keatite (silicon(IV) oxide), (001) face, 4.6 Å thick film by DFT (PBEsol) -> conduction band minimum below the vacuum level 4.9 eV; vs expt.: SiO2 (phase not stated): electron affinity 0.9 eV
wurtzite MgSe (P63mc) by DFT (PBEsol) -> C44 13.78 GPa, VRH Poisson's ratio 0.363, polycrystalline longitudinal sound velocity 4.530 km/s, speed of sound (shear waves, polycrystal) 2.101 km/s, Debye characteristic temperature from elastic data 237.3 K
ZrSiC₂ (R3m, No. 160), (112̄0) face, 8.2 Å thick film by DFT (PBEsol) -> surface energy per unit area 1.5 J/m²
PbSnNF (Pmm2), sheet, 1 layer by DFT (LDA) (remark: doubtful) -> IP 5.1 eV
MoPI (P6₃mc, No. 186), selenium at the iodine position, 1/8 substitution by rev-vdW-DF2 -> DOS within ~0.4 eV of EF 0.267 states/eV per atom
Li₃AlGa₂O₆ (C2/m, No. 12) by DFT (PBE) -> volume per atom 9 Å3/atom
LaYAl2O6 (R32), Ba substituting for La, 1 in 4 by DFT (PBE) (remark: doubtful) -> total spin magnetic moment of the cell 0.108 Bohr magnetons, maximum local spin moment 0.009 Bohr magnetons
PbSnSe₂ (Pmm2, No. 25) by DFT (LDA) -> volume per atom 27 Å3/atom
Bi₂ScIn₃Sb₂Te₁₂, two-dimensional (2D) nanosheet by DFT (PBE) (remark: doubtful) -> conduction band minimum below the vacuum level 5.0 eV
ScAlN2 (P4/mmm), (110) surface, 15.0 Å film by DFT (PBEsol) -> conduction band minimum below the vacuum level 2.6 eV
LaSi₂TaO₈ (I4̄m2, No. 119) by MACE-MPA-0 (machine-learned potential) -> volume per atom 12 Å3/atom
trizirconium tetranitride (Zr₃N₄) (I4̄3d, No. 220), neutral zirconium vacancy, supercell of 28 atoms by DFT (PBEsol) -> mean outward NN displacement Δr around the defect 0.443 Å, maximum host-atom displacement Δr_max 0.800 Å
Sn₄S₅Se₃ (Pm, No. 6) by MACE-MPA-0+D3(BJ) (machine-learned potential) -> G_VRH 22.47 GPa, E_VRH 55.51 GPa, VRH Poisson's ratio 0.235
B2 CoAl (Pm-3m) by AM05 -> volume per atom 11 Å3/atom
In₃P₂As (I4̄m2, No. 119), (100) face, 6.4 Å thick film by DFT (PBE) -> surface energy per unit area 0.6 J/m²
Hf₃CN₂ (P2/m, No. 10) by optB88-vdW -> DOS within ~0.4 eV of EF 0.250 states/eV per atom